Calculated properties

Ba8Sb4O17 (space group Cm)
functional: derived from DFT (r2SCAN)
r2SCAN mean-field band gap underlying one-shot GW: 2.43 eV

Ruddlesden-Popper Sr3Fe2O6, start: r²SCAN
functional: DFT (r2SCAN)
r2SCAN mean-field band gap underlying one-shot GW: 1.85 eV

PbSb2O6-type calcium metaantimonate
functional: derived from DFT (r2SCAN)
r2SCAN mean-field band gap underlying one-shot GW: 3.66 eV

bixbyite-type dithulium trisulfide
functional: derived from DFT (r2SCAN)
remark: 4f levels left out
r2SCAN mean-field band gap underlying one-shot GW: 2.64 eV

perovskite SrBiO3
functional: derived from DFT (r2SCAN)
r2SCAN mean-field band gap underlying one-shot GW: 0.72 eV

strontium silver cadmium oxide Sr9Ag2Cd4O14 (space group C2/m)
functional: derived from DFT (r2SCAN)
r2SCAN mean-field band gap underlying one-shot GW: 1.96 eV

Hg2Mo2O7 (space group P-1)
functional: derived from DFT (r2SCAN)
r2SCAN mean-field band gap underlying one-shot GW: 2.42 eV

cesium copper oxide CsCuO (space group I4/mmm)
functional: derived from DFT (r2SCAN)
r2SCAN mean-field band gap underlying one-shot GW: 1.30 eV

Bi2S6O21 (space group P-1)
functional: derived from DFT (r2SCAN)
r2SCAN mean-field band gap underlying one-shot GW: 4.92 eV

strontium orthoplumbate (Sr2PbO4) (space group Pbam)
functional: derived from DFT (r2SCAN)
r2SCAN mean-field band gap underlying one-shot GW: 1.87 eV

bismuth zirconate (Bi2Zr2O7) (space group Fd-3m)
functional: derived from DFT (r2SCAN)
r2SCAN mean-field band gap underlying one-shot GW: 3.32 eV

rock-salt YN (space group Fm-3m)
functional: derived from DFT (r2SCAN)
r2SCAN mean-field band gap underlying one-shot GW: 0.57 eV

calcite-type FeBO3 (space group R-3c), start: r²SCAN
functional: DFT (r2SCAN)
r2SCAN mean-field band gap underlying one-shot GW: 1.75 eV

cesium yttrium copper selenide CsY2CuSe4 (space group Cmcm)
functional: derived from DFT (r2SCAN)
r2SCAN mean-field band gap underlying one-shot GW: 1.16 eV

Cd3O2S (space group Cc)
functional: derived from DFT (r2SCAN)
r2SCAN mean-field band gap underlying one-shot GW: 0.42 eV

Ba6ZrO8 (space group Fm-3m)
functional: derived from DFT (r2SCAN)
r2SCAN mean-field band gap underlying one-shot GW: 3.02 eV

mercury zinc sulfide Hg3ZnS4 (space group P-43m)
functional: derived from DFT (r2SCAN)
r2SCAN mean-field band gap underlying one-shot GW: 0.44 eV

thallium sulfide Tl3S2 (space group Pm)
functional: derived from DFT (r2SCAN)
r2SCAN mean-field band gap underlying one-shot GW: 0.25 eV

zinc beryllium sulfide Zn4BeS5 (space group I-4m2)
functional: derived from DFT (r2SCAN)
r2SCAN mean-field band gap underlying one-shot GW: 3.15 eV

Cd4ZnO5 (space group R3m)
functional: derived from DFT (r2SCAN)
r2SCAN mean-field band gap underlying one-shot GW: 0.15 eV

osarsite (OsAsS) (space group P21/c)
functional: derived from DFT (r2SCAN)
r2SCAN mean-field band gap underlying one-shot GW: 1.27 eV

Mg2VO3 (space group P-3m1), start: r²SCAN
functional: DFT (r2SCAN)
r2SCAN mean-field band gap underlying one-shot GW: 1.94 eV

double perovskite strontium nickel tungstate (space group I4/m), start: r²SCAN
functional: DFT (r2SCAN)
r2SCAN mean-field band gap underlying one-shot GW: 2.75 eV

rubidium dysprosium copper selenide RbDy2CuSe4 (space group Cmcm)
functional: derived from DFT (r2SCAN)
remark: 4f levels left out
r2SCAN mean-field band gap underlying one-shot GW: 1.11 eV

potassium calcium iodide K2Ca3I8 (space group C2/m)
functional: derived from DFT (r2SCAN)
r2SCAN mean-field band gap underlying one-shot GW: 4.45 eV

brownmillerite-type Sr2In2O5
functional: derived from DFT (r2SCAN)
r2SCAN mean-field band gap underlying one-shot GW: 1.47 eV

Ca4CdO5 (space group C2/m)
functional: derived from DFT (r2SCAN)
r2SCAN mean-field band gap underlying one-shot GW: 3.60 eV

orthorhombic cesium sulphate
functional: derived from DFT (r2SCAN)
r2SCAN mean-field band gap underlying one-shot GW: 6.04 eV

Li2MgSiS4 (space group Pmn21)
functional: derived from DFT (r2SCAN)
r2SCAN mean-field band gap underlying one-shot GW: 3.81 eV

Hg2Cd2ZnTe5 (space group I-4m2)
functional: derived from DFT (r2SCAN)
r2SCAN mean-field band gap underlying one-shot GW: 0.49 eV

InSiSe3 (space group P-31m)
functional: derived from DFT (r2SCAN)
r2SCAN mean-field band gap underlying one-shot GW: 1.55 eV

LuBi3O6 (space group R-3)
functional: derived from DFT (r2SCAN)
r2SCAN mean-field band gap underlying one-shot GW: 2.75 eV